First-principles data

LaIrIn2 (space group Cmcm) was studied in DFT (PBEsol), where its ΔHf equals -0.49 eV/atom.

GaCd3Zr2 (space group Fmmm, No. 69) was studied in DFT (PBEsol), where its ΔHf equals -0.21 eV/atom.

Within SevenNet-0+D3(BJ) (machine-learned potential), C10H8BrNO2S (space group P-1, No. 2) (remark: doubtful: it relaxed to a cell whose proportions differ from the given one's by over 8%) is found to have a ΔHf of -0.13 eV/atom.

BaPbSn2O6 (space group Amm2) was studied in SevenNet-l3i5 (machine-learned potential), where its ΔHf equals -1.78 eV/atom.

Within DFT (LDA), ZrNb3Os (space group R3m) (remark: doubtful: it includes the strain energy of another functional's geometry) is found to have a ΔHf of -0.14 eV/atom.

Within GAM, UCs2Se4 (space group I4/mmm, No. 139) is found to have a ΔHf of -1.03 eV/atom.

Within DFT (PBEsol), AlPd4 (space group I4/m, No. 87) is found to have a ΔHf of -0.51 eV/atom.

Within DFT (PBEsol), VCrIr6 (space group P4/mmm) is found to have a ΔHf of -0.34 eV/atom.

Ni6Co3Fe5 (space group Cm, No. 8) was studied in PET-OMat-S (machine-learned potential), where its ΔHf equals 0.00 eV/atom.

ScZr2N (space group P63/mmc, No. 194) was studied in DFT (r2SCAN) (remark: doubtful: it includes the strain energy of another functional's geometry), where its ΔHf equals -0.97 eV/atom.

Within hybrid DFT (HSE06), NiRu7 (space group Pmmm, No. 47) (remark: doubtful: it includes the strain energy of another functional's geometry) is found to have a ΔHf of 0.20 eV/atom.

Ru3Ag3Co2 (space group Amm2, No. 38) was studied in MACE-MPA-0 (machine-learned potential) (remark: doubtful: it relaxed to a cell whose proportions differ from the given one's by over 8%), where its ΔHf equals 0.45 eV/atom.

Within DFT (r2SCAN), NiCu4S5 (space group I-4) is found to have a ΔHf of -0.32 eV/atom.

Nb2SSe3 (space group P3m1, No. 156) was studied in r²SCAN+rVV10, where its ΔHf equals -1.03 eV/atom.

SnGe3 (space group P-4m2, No. 115) was studied in RPA@r²SCAN, where its ΔHf equals 0.05 eV/atom.

Within DFT (LDA), SnInCu2 (space group Pmc21, No. 26) (remark: doubtful: it includes the strain energy of another functional's geometry) is found to have a ΔHf of 0.07 eV/atom.

Within DFT (PBEsol), Pb4Hg4S7Se (space group P3m1) is found to have a ΔHf of -0.23 eV/atom.

Within PET-MAD-S 1.6 (machine-learned potential), TiScGeN (space group P-3m1, No. 164) is found to have a ΔHf of -1.38 eV/atom.

CdBeSeTe (space group P-4m2, No. 115) was studied in DFT (r2SCAN), where its ΔHf equals -0.59 eV/atom.

Within rev-vdW-DF2, HfW2S8 (space group P-3m1) is found to have a ΔHf of -0.60 eV/atom.

Within WC, ZnCdSSe (space group P63mc, No. 186) (remark: doubtful: it includes the strain energy of another functional's geometry) is found to have a ΔHf of -0.66 eV/atom.

Within rev-vdW-DF2, mercuric sulfide (HgS) (space group P3121, No. 152) is found to have a ΔHf of -0.11 eV/atom. In the lab, it shows a formation enthalpy of -58.2 kJ/mol (298 K, red form).

Within DFT (PBEsol), Sr2ScO3F (space group P4/nmm) is found to have a ΔHf of -3.37 eV/atom.

Within DFT (PBEsol), Mn4AuSn5 (space group P4/mmm) is found to have a ΔHf of 0.24 eV/atom.